Calculated properties

1. Ga3AsSb2 (P3m1), neutral As-on-Ga antisite (next to 3 As and 1 Sb), 24-atom cell: PBE average outward displacement of the defect's nearest neighbors 0.080 Å, maximum host-atom displacement 0.112 Å
2. Ge₄Si (Imma, orthorhombic), neutral vacancy on the Si sublattice (VSi), calculated in a cell of 30 atoms: PBEsol average outward displacement of the defect's nearest neighbors -0.305 Å, maximum host-atom displacement 0.411 Å
3. As₃KZn₄ (P4/mmm, tetragonal), neutral Zn on the As site (ZnAs) (8-fold site), calculated in a cell of 32 atoms: r²SCAN average outward displacement of the defect's nearest neighbors -0.124 Å, maximum host-atom displacement 0.144 Å
4. HgZnSeTe (P2), neutral Se vacancy (3-fold site), 24-atom cell: PBEsol average outward displacement of the defect's nearest neighbors -0.106 Å, maximum host-atom displacement 1.249 Å
5. zirconium mononitride (I4/mmm, tetragonal), neutral vacancy on the N sublattice (VN), 32-atom supercell at -0.75% (001) epitaxial strain: PBE average outward displacement of the defect's nearest neighbors 0.040 Å, maximum host-atom displacement 0.053 Å
6. Mo₂SSeTe₂ (P3m1, trigonal), neutral Mo on the Te site (MoTe) (site 1 of 2), calculated in a cell of 24 atoms: rev-vdW-DF2 average outward displacement of the defect's nearest neighbors -0.080 Å, maximum host-atom displacement 0.099 Å
7. GeHfZn₂ (P4/mmm, tetragonal), neutral vacancy on the Ge sublattice (VGe), calculated in a cell of 32 atoms: PBEsol average outward displacement of the defect's nearest neighbors -0.069 Å, maximum host-atom displacement 0.135 Å
8. C₃Ge₃Si₄Sn₂ (Pmm2, orthorhombic), neutral vacancy on the Si sublattice (VSi) (next to 4 C), calculated in a cell of 24 atoms: PBEsol (remark: doubtful: the cell, or its vacuum, may be too small for this result) average outward displacement of the defect's nearest neighbors 0.776 Å, maximum host-atom displacement 1.129 Å
9. Mo₂Si₆W (C222, orthorhombic), neutral vacancy on the Si sublattice (VSi) (next to 2 Mo, 5 Si and 3 W), calculated in a cell of 36 atoms: r²SCAN average outward displacement of the defect's nearest neighbors -0.054 Å, maximum host-atom displacement 0.175 Å
10. CdMg₂O₆Zn₃ (P3m1, trigonal), neutral vacancy on the O sublattice (VO) (site 4 of 6), calculated in a cell of 36 atoms: PBE average outward displacement of the defect's nearest neighbors -0.188 Å, maximum host-atom displacement 0.311 Å
11. Sn3Ge3N8 (R3), neutral Ge vacancy, 28-atom cell: PBE average outward displacement of the defect's nearest neighbors 0.274 Å, maximum host-atom displacement 0.611 Å
12. Fe₄GeMgO₈ (F4̄3m, cubic), neutral vacancy on the O sublattice (VO) (next to 1 Ge), calculated in a cell of 28 atoms: PBEsol (remark: doubtful: the result may have an error that comes from the set-up or the analysis) average outward displacement of the defect's nearest neighbors -0.178 Å
13. S₂Se₂TaW (P6̄m2, hexagonal), neutral Se on the S site (SeS), calculated in a cell of 24 atoms: PBE+D3(BJ) average outward displacement of the defect's nearest neighbors 0.028 Å, maximum host-atom displacement 0.028 Å
14. MoNbS₂Se₂ (P3m1, trigonal), neutral Mo on the Nb site (MoNb), calculated in a cell of 24 atoms: PBE+D3(BJ) average outward displacement of the defect's nearest neighbors -0.034 Å, maximum host-atom displacement 0.042 Å
15. Sc3AlGa2N6 (C2/m), neutral Ga vacancy, 36-atom cell: PBE average outward displacement of the defect's nearest neighbors 0.116 Å, maximum host-atom displacement 0.142 Å
16. zirconium pentatelluride (Cmcm, orthorhombic), neutral vacancy on the Zr sublattice (VZr), calculated in a cell of 36 atoms: r2SCAN+D3(BJ) average outward displacement of the defect's nearest neighbors -0.179 Å, maximum host-atom displacement 0.706 Å
17. Ge₂MgSb₄Zn (I4̄, tetragonal), neutral vacancy on the Ge sublattice (VGe) (site 2 of 2), calculated in a cell of 32 atoms: PBEsol average outward displacement of the defect's nearest neighbors -0.588 Å, maximum host-atom displacement 0.625 Å
18. AlIn₃O₆ (R3, rhombohedral), neutral vacancy on the In sublattice (VIn) (site 2 of 3), calculated in a cell of 40 atoms: PBE average outward displacement of the defect's nearest neighbors 0.150 Å, maximum host-atom displacement 0.342 Å
19. MoSe₄Ta (P6̄m2, hexagonal), neutral vacancy on the Mo sublattice (VMo), calculated in a cell of 24 atoms: PBE+D3(BJ) average outward displacement of the defect's nearest neighbors -0.020 Å, maximum host-atom displacement 0.031 Å
20. PtPdSe2S2 (P21/c), neutral Pt-on-Pd antisite, 24-atom cell: LDA average outward displacement of the defect's nearest neighbors 0.000 Å, maximum host-atom displacement 0.020 Å
21. CGe₂Si₉ (P3m1, trigonal), neutral vacancy on the Si sublattice (VSi) (site 8 of 9), calculated in a cell of 48 atoms: PBEsol average outward displacement of the defect's nearest neighbors 0.237 Å, maximum host-atom displacement 0.486 Å
22. O₈SiSn₃ (Cmmm, orthorhombic), neutral vacancy on the Sn sublattice (VSn) (site 2 of 2), calculated in a cell of 24 atoms: PBE average outward displacement of the defect's nearest neighbors 0.114 Å, maximum host-atom displacement 0.198 Å
23. YGaAl4N6 (Cm), neutral Ga-on-Al antisite (site 4 of 4), 36-atom cell: PBEsol average outward displacement of the defect's nearest neighbors 0.045 Å, maximum host-atom displacement 0.061 Å
24. beta-zirconium nitride chloride, neutral vacancy on the Cl sublattice (VCl), calculated in a cell of 24 atoms: PBE+D3(BJ) average outward displacement of the defect's nearest neighbors -0.006 Å, maximum host-atom displacement 0.104 Å